dissociation of adsorbed CH2CHCH into adsorbed CHCHCH and an adsorbed H atom on Ni-terminated δ-Ni2Si(100) (axes b < a < c) was studied in rev-vdW-DF2, where its dTS(C-H), breaking bond equals 1.71 Å, its ν‡ (magnitude of the imaginary frequency, fixed slab) equals 673 cm-1, its transition-state net Bader charge of the adsorbate equals -1.23 e and its zero-point energy correction to the forward activation energy equals -0.15 eV.

the reaction CH3C(CH)CH2* + O* → CH3C(CH)CH* + OH* on Mo(321) was studied in rev-vdW-DF2, where its dTS(C-H), breaking bond equals 1.39 Å, its forming H-O bond distance at the TS equals 1.27 Å, its ν‡ (magnitude of the imaginary frequency, fixed slab) equals 1419 cm-1, its transition-state net Bader charge of the adsorbate equals -2.03 e and its zero-point energy correction to the forward activation energy equals -0.15 eV.

Within rev-vdW-DF2, the reaction cyclo[CH2CH2CHCHCH2CHCHCH]* → cyclo[CH2CHCHCHCH2CHCHCH]* + H* on Rh(111) is found to have a dTS(C-H), breaking bond of 1.48 Å, a ν‡ (magnitude of the imaginary frequency, fixed slab) of 878 cm-1, a transition-state net Bader charge of the adsorbate of -0.15 e and a zero-point energy correction to the forward activation energy of -0.14 eV.

Within rev-vdW-DF2, *CH3CH2CH → *CH3CH2C + *H on the Co/Si-terminated CoSi(100) facet is found to have a dTS(C-H), breaking bond of 1.63 Å, a ν‡ (magnitude of the imaginary frequency, fixed slab) of 598 cm-1, a transition-state net Bader charge of the adsorbate of -0.96 e and a zero-point energy correction to the forward activation energy of -0.13 eV.

the CHCHCHCCHO* + O* → CHCHCHCCO* + OH* step on the (111) surface of Cu was studied in rev-vdW-DF2, where its dTS(C-H), breaking bond equals 1.36 Å, its forming H-O bond distance at the TS equals 1.27 Å, its ν‡ (magnitude of the imaginary frequency, fixed slab) equals 1554 cm-1, its transition-state net Bader charge of the adsorbate equals -1.75 e and its zero-point energy correction to the forward activation energy equals -0.19 eV.

Within rev-vdW-DF2, the reaction Co(iPr-amd)* → Co(CH3CH(CH3)NC(CH2)NCH(CH3)CH3)* + H* on Si-terminated CoSi2(111) (iPr-amd: N,N'-diisopropylacetamidinate) is found to have a dTS(C-H), breaking bond of 1.65 Å, a ν‡ (magnitude of the imaginary frequency, fixed slab) of 1020 cm-1, a transition-state net Bader charge of the adsorbate of -0.78 e and a zero-point energy correction to the forward activation energy of -0.24 eV.

the reaction CH3CH2CH3* → CH3CH2CH2* + H* on Si-terminated C49-TiSi2(021) (axes a < c < b) was studied in rev-vdW-DF2, where its dTS(C-H), breaking bond equals 1.50 Å, its ν‡ (magnitude of the imaginary frequency, fixed slab) equals 1203 cm-1, its transition-state net Bader charge of the adsorbate equals -0.41 e and its zero-point energy correction to the forward activation energy equals -0.15 eV.

*CH3CH(CH3)NCCHN → *CH3C(CH3)NCCHN + *H on the Al/Co-terminated CoAl(110) facet was studied in rev-vdW-DF2, where its dTS(C-H), breaking bond equals 1.45 Å, its ν‡ (magnitude of the imaginary frequency, fixed slab) equals 631 cm-1, its transition-state net Bader charge of the adsorbate equals -2.17 e and its zero-point energy correction to the forward activation energy equals -0.20 eV.

H atom transfer from adsorbed CH3C(CH2)NH2 to the Al-terminated θ-CuAl2(001) surface, leaving CH2C(CH2)NH2* was studied in rev-vdW-DF2, where its dTS(C-H), breaking bond equals 1.58 Å, its ν‡ (magnitude of the imaginary frequency, fixed slab) equals 713 cm-1, its transition-state net Bader charge of the adsorbate equals -1.05 e and its zero-point energy correction to the forward activation energy equals -0.17 eV.

the reaction CH3C(CH2)N* + O* → CH3C(CH)N* + OH* on W(110) was studied in rev-vdW-DF2, where its dTS(C-H), breaking bond equals 1.51 Å, its forming H-O bond distance at the TS equals 1.20 Å, its ν‡ (magnitude of the imaginary frequency, fixed slab) equals 1290 cm-1, its transition-state net Bader charge of the adsorbate equals -2.15 e and its zero-point energy correction to the forward activation energy equals -0.10 eV.

Within rev-vdW-DF2, the reaction CH2CH* + O* → CH2C* + OH* on Ru(0001) is found to have a dTS(C-H), breaking bond of 1.50 Å, a forming H-O bond distance at the TS of 1.31 Å, a ν‡ (magnitude of the imaginary frequency, fixed slab) of 1547 cm-1, a transition-state net Bader charge of the adsorbate of -1.12 e and a zero-point energy correction to the forward activation energy of -0.12 eV.

Within rev-vdW-DF2, loss of one H atom from adsorbed CH2CC to the surface, forming CHCC* and H*, on Al-terminated RuAl(100) is found to have a dTS(C-H), breaking bond of 1.52 Å, a ν‡ (magnitude of the imaginary frequency, fixed slab) of 1287 cm-1, a transition-state net Bader charge of the adsorbate of -2.11 e and a zero-point energy correction to the forward activation energy of -0.19 eV.

the loss of one H atom from adsorbed CH3NHCH2CH to the Ni(111) surface, leaving CH3NHCH2C* and H* was studied in rev-vdW-DF2, where its dTS(C-H), breaking bond equals 1.74 Å, its ν‡ (magnitude of the imaginary frequency, fixed slab) equals 662 cm-1, its transition-state net Bader charge of the adsorbate equals -0.32 e and its zero-point energy correction to the forward activation energy equals -0.11 eV.

the reaction CH2CHCCH* + O* → CHCHCCH* + OH* on Ir(211) was studied in rev-vdW-DF2, where its dTS(C-H), breaking bond equals 1.31 Å, its forming H-O bond distance at the TS equals 1.39 Å, its ν‡ (magnitude of the imaginary frequency, fixed slab) equals 1372 cm-1, its transition-state net Bader charge of the adsorbate equals -1.04 e and its zero-point energy correction to the forward activation energy equals -0.17 eV.

*CH2CH → *CH2C + *H on the Al/Ni-terminated NiAl(110) facet was studied in rev-vdW-DF2, where its dTS(C-H), breaking bond equals 1.77 Å, its ν‡ (magnitude of the imaginary frequency, fixed slab) equals 654 cm-1, its transition-state net Bader charge of the adsorbate equals -1.04 e and its zero-point energy correction to the forward activation energy equals -0.12 eV.

the reaction CH3NCH2CHN(CH3)CH3* → CH3NCH2CHN(CH2)CH3* + H* on Ni/Si-terminated NiSi(111) was studied in rev-vdW-DF2, where its dTS(C-H), breaking bond equals 1.79 Å, its ν‡ (magnitude of the imaginary frequency, fixed slab) equals 323 cm-1, its transition-state net Bader charge of the adsorbate equals -1.41 e and its zero-point energy correction to the forward activation energy equals -0.18 eV.

the surface reaction Ti(CH3)* → Ti(CH2)* + H* on the Al-terminated γ-TiAl(110) surface was studied in rev-vdW-DF2 (remark: the barrier may be too low, as DFT didn't follow the whole path), where its dTS(C-H), breaking bond equals 1.56 Å, its ν‡ (magnitude of the imaginary frequency, fixed slab) equals 1040 cm-1, its transition-state net Bader charge of the adsorbate equals -0.43 e and its zero-point energy correction to the forward activation energy equals -0.14 eV.

loss of one H atom from adsorbed CH3N(CH3)CH2CHN(CH3)CH3 to the surface, forming CH3N(CH3)CH2CHN(CH2)CH3* and H*, on Si-terminated NiSi2(111) was studied in rev-vdW-DF2, where its dTS(C-H), breaking bond equals 1.87 Å, its ν‡ (magnitude of the imaginary frequency, fixed slab) equals 449 cm-1, its transition-state net Bader charge of the adsorbate equals -0.72 e and its zero-point energy correction to the forward activation energy equals -0.16 eV.

Within rev-vdW-DF2, loss of one H atom from adsorbed CHC to the surface, forming C2* and H*, on Al-terminated Al3Ti(110) is found to have a dTS(C-H), breaking bond of 1.83 Å, a ν‡ (magnitude of the imaginary frequency, fixed slab) of 737 cm-1, a transition-state net Bader charge of the adsorbate of -3.02 e and a zero-point energy correction to the forward activation energy of -0.15 eV.

Within rev-vdW-DF2, loss of one H atom from adsorbed C2H5 to the surface, forming C2H4* and H*, on Si-terminated Mo3Si(110) is found to have a dTS(C-H), breaking bond of 1.70 Å, a ν‡ (magnitude of the imaginary frequency, fixed slab) of 586 cm-1, a transition-state net Bader charge of the adsorbate of -1.06 e and a zero-point energy correction to the forward activation energy of -0.16 eV.

the reaction CH3CH2CH* → CH3CH2C* + H* on Si-terminated ZrSi2(021) (axes c < a < b) was studied in rev-vdW-DF2, where its dTS(C-H), breaking bond equals 1.63 Å, its ν‡ (magnitude of the imaginary frequency, fixed slab) equals 1073 cm-1, its transition-state net Bader charge of the adsorbate equals -1.45 e and its zero-point energy correction to the forward activation energy equals -0.14 eV.

the reaction Ir(CH2CHCH2)3* → Ir(CH2CHCH2)2(CH2CHCH)* + H* on Al/Ir-terminated IrAl(110) precovered with 2.8 CH2CHCH2 per nm² (1.79 nm² cell) was studied in rev-vdW-DF2, where its dTS(C-H), breaking bond equals 1.53 Å, its ν‡ (magnitude of the imaginary frequency, fixed slab) equals 729 cm-1, its transition-state net Bader charge of the adsorbate equals -0.17 e and its zero-point energy correction to the forward activation energy equals -0.15 eV.